DFT results

[DFT (PBEsol)] orthorhombic ZrO₂ (Pnma, #62), N_O defect (3-fold site), dopant: N, 6.25%: total magnetization of the cell = 0.999 μB
[DFT (PBEsol)] willemite-II Si₃N₄ (I-43d, #220), V_Si× defect, 28-atom simulation cell: total magnetization of the cell = 4 μB
[DFT (LDA)] trigonal HfSn₂S₅Se (P3m1, #156), Sb_Se defect, substituted fraction x = 1/4 (remark: doubtful): total magnetization of the cell = 0.001 μB, maximum local spin moment = 0.000 μB
[DFT (r2SCAN)] trigonal Sr₃HfTi₂O₉ (P-3m1, #164), Bi_Ti defect, substituted fraction x = 1/4: total magnetization of the cell = 1 μB, maximum local spin moment = 0.218 μB
[optB88-vdW] tetragonal ordered HfSn₀.₅Si₀.₅O₄ (I-4m2, #119), V_Sn× defect, 48-atom simulation cell: total magnetization of the cell = 4 μB, maximum local spin moment = 0.600 μB
[r2SCAN+D3(BJ)-ATM] monoclinic ordered Sn₀.₅Ge₁.₅SiN₄ (Pm, #6), V_Ge× defect (site 3 of 3), 28-atom simulation cell: total magnetization of the cell = 4 μB, maximum local spin moment = 0.702 μB
[DFT (LDA)] orthorhombic Na₄SeSO₈ (F222, #22), Cl_O defect (4-fold site), substituted fraction x = 1/16: total magnetization of the cell = 1 μB, maximum local spin moment = 0.253 μB
[DFT (PBEsol)] rhombohedral Zr₃Si₃N₈ (R3, #146), V_N× defect (next to 1 Si), 28-atom simulation cell: total magnetization of the cell = 1 μB, maximum local spin moment = 0.217 μB
[optB88-vdW] W4S3Se5 (P3m1), Ta substituting for W (site 4 of 4), 1 in 12 (remark: doubtful): total magnetization of the cell = 0.223 μB, maximum local spin moment = 0.050 μB
[revPBE] wurtzite AlN (P63mc), neutral H interstitial, 36-atom cell: total magnetization of the cell = 1 μB, maximum local spin moment = 0.491 μB
[DFT (LDA)] K2CaC2O6 (R-3m), Sr substituting for K, 1 in 8 (remark: doubtful: the moment doesn't fit the electron count, so bands are partly filled on this k-mesh): total magnetization of the cell = 0.750 μB, maximum local spin moment = 0.133 μB
[DFT (PBEsol)] trigonal Ga₄Al₂N₃P₃ (P3m1, #156), Pᵢ× defect, 36-atom simulation cell (remark: doubtful: the moment doesn't fit the electron count, so bands are partly filled on this k-mesh): total magnetization of the cell = 0.775 μB, maximum local spin moment = 0.147 μB
[PBE+D3(BJ)] tetragonal B₂PN (P-4m2, #115), O_N defect, substituted fraction x = 1/8 (remark: doubtful): total magnetization of the cell = 0.113 μB, maximum local spin moment = 0.029 μB
[LAK] rhombohedral NaSbTe₂ (R-3m, #166), Cuᵢ× defect, 28-atom simulation cell (remark: doubtful): total magnetization of the cell = 0.250 μB, maximum local spin moment = 0.015 μB
[DFT (PBE)] rhombohedral Li₂NbBiO₆ (R-3, #148), Sn_Bi defect, substituted fraction x = 1/4: total magnetization of the cell = 0.946 μB, maximum local spin moment = 0.064 μB
[RPBE] tetragonal HfSiO₄ (I4₁/amd, #141), In_Hf defect, substituted fraction x = 1/6 (remark: doubtful): total magnetization of the cell = 0.165 μB, maximum local spin moment = 0.009 μB